Calculated properties

We ran HSE06 + Boltzmann transport with a constant mean free path on B<sub>2</sub>Ni<sub>2</sub>Y (C2/c, #15) (r2SCAN structure, axes b < c < a) (remark: the same calculation in r2SCAN missed its lab check; so anisotropic that a polycrystal's value can lie far from the mean) and found that its 1/(e·abs(mean R<sub>H</sub>)) at 295 K is 12.2 ×10²² cm⁻³ and its carrier Hall mobility normalised to a mean free path of 1 nm at 295 K is 0.323 cm²/Vs. When SrPdIn2 (Cmcm) (r2SCAN structure, axes a < c < b) is calculated with LAK + Boltzmann transport with a constant mean free path (remark: the same calculation in r2SCAN missed its lab check), the 1/(e·abs(mean R<sub>H</sub>)) at 295 K is 5.09 ×10²² cm⁻³ and the carrier Hall mobility normalised to a mean free path of 1 nm at 295 K is 0.658 cm²/Vs.